{"formula": "hafnium dioxide", "sg": "Pca21", "case": "Al_Hf–Y_Hf complex, charge -1, spin 1/2, about C1 symmetry, nucleus: Hf with 7 O at 2.06 to 2.22 Å, 3.58 Å from the atom with the most spin", "xc": "r2SCAN on HSE06 geometries", "remark": "this charge is never the stable one; the electron may be partly the host's own; the isotropic part lacks core polarization", "isotropic hyperfine coupling constant of ¹⁷⁷Hf [MHz]": -10.5, "¹⁷⁷Hf anisotropic hyperfine parameter b (A∥ = a + 2b) [MHz]": 0.23}
{"formula": "x = 1.75 composition of a-SiOₓ modeled by Si40O70", "case": "reaction Si-Si + HCl → Si-Cl + H-Si of one molecule with one Si-Si bond, lowest value found among bonds of this type", "xc": "r2SCAN+rVV10", "remark": "this method missed its lab check on reaction energies; the glass is a bond-switching model", "ΔrE relative to the infinitely separated molecule and glass, negative if exoergic [eV]": -0.97}
{"formula": "hydrogen-terminated Si(001)-2×1 surface, in-plane strain −1.5% (positive = tensile)", "case": "reaction H* + H* → H2(g) (recombinative desorption; both atoms leave one Si atom) with both atoms from the first of two neighbouring top atoms that aren't dimerised (SiH-H and SiH-H), slab model with a 2.29 nm² lateral cell", "xc": "rev-vdW-DF2//r2SCAN+rVV10", "remark": "r2SCAN+rVV10 missed its lab check on barriers; a higher saddle may lie on the way", "reverse barrier height with respect to the products in their adsorbed state [eV]": 0.04}
{"formula": "gallium(III) nitride", "case": "Li_Ga–Mn_Ga complex, charge 0, spin 1, about Cs symmetry, nucleus: Li with 4 N at 1.98 to 2.27 Å, part of the defect, 3.24 Å from the atom with the most spin", "xc": "PBEsol on HSE06 geometries", "contact hyperfine coupling to the lithium-7 nucleus [MHz]": 0.46, "anisotropic ⁷Li hyperfine constant b (A∥ = a + 2b) [MHz]": 0.85, "⁷Li quadrupolar coupling constant CQ [MHz]": -0.25, "Voronoi spin population of the atom [electrons]": 0.004}